Computed values

SiOCH model surface of methylated a-SiO₂ (2.8 Si-CH₃/nm², 1.4 OH/nm²), reaction O-H* + RuCp2 → O-Ru(C5H5)* + CpH (RuCp2 = bis(cyclopentadienyl)ruthenium) at a full inhibitor layer of bis(dimethylamino)dimethylsilane (bound by SiMe2(NMe2)2 + H* → SiC4H12N* + C2H7N; 0.7 per nm²), surface cell area 1.45 nm² / rev-vdW-DF2//r2SCAN+rVV10 (remark: not checked against measurements; one patch of a glass that a learned potential made; the slab may have a lower form) / transition-state energy (relative to the separated reactants) 1.90 eV / activation barrier (from the adsorbed state) 2.47 eV / shift of the transition-state energy by the inhibitor (inhibited less uninhibited surface, each at its best site) 0.53 eV / reaction energy (from the separated reactants to the adsorbed products) 1.06 eV / reaction energy (from the separated reactants to the separated products) 2.60 eV
bare (0001) face of ruthenium, reaction [C2H5O]* + Ru(chd)(CO)3 → [C2H5O]Ru(chd)(CO)2* + CO (Ru(chd)(CO)3 = tricarbonyl(1,3-cyclohexadiene)ruthenium) at a full inhibitor layer of ethanol (bound by EtOH → C2H5O* + ½ H2; 5.7 per nm²), less one molecule per cell,, surface cell area 1.57 nm² / r2SCAN+rVV10 (remark: not checked against measurements; from a constrained structure, not a true saddle; the top may be a constrained point on the way into the layer) / transition-state energy (relative to the separated reactants) 0.30 eV
bare W(110), reaction Mo(cht)(CO)3 → C10H7MoO3* + H* (by C-H scission; Mo(cht)(CO)3 = tricarbonyl(cycloheptatriene)molybdenum) at a full inhibitor layer of aniline (bound by aniline → C6H6N* + ½ H2; 2.0 per nm²), 1.48 nm² cell / optB88-vdW//r2SCAN+rVV10 (remark: not checked against measurements) / transition-state energy (relative to the separated reactants) -0.70 eV / activation barrier (from the adsorbed state) 0.21 eV / shift of the transition-state energy by the inhibitor (inhibited less uninhibited surface, each at its best site) 4.02 eV / reaction energy (from the separated reactants to the adsorbed products) -1.36 eV